[GFN1-xTB (tight binding)] Ag8S (Immm), started as Imm2: energy relative to the Immm structure = 0.000 meV/atom
[DFT-LDA] InBi (Pm-3m) (remark: doubtful: it includes the strain energy of another functional's geometry): energy relative to the Immm structure = 52.99 meV/atom
[r2SCAN meta-GGA] NiIn3 (Pm-3m) (remark: doubtful: it includes the strain energy of another functional's geometry): energy relative to the Immm structure = 286.1 meV/atom